{"formula": "β-Si3N4(10-10) with 4.5 NH2 and 4.5 NH per nm²", "case": "etch step (*N)3Si(OH) + H2O(g) → (*N)2Si(OH)2 + *NH (H2O breaking the Si-N back bond, with a neighbouring group of the surface as the proton's relay), 1.32 nm² cell", "xc": "r²SCAN+rVV10", "final-state length of the newly formed Si–O bond [Å]": 1.64, "shorter newly formed N-H bond length in the product [Å]": 1.02, "r(N-H), longer new bond, product [Å]": 1.02}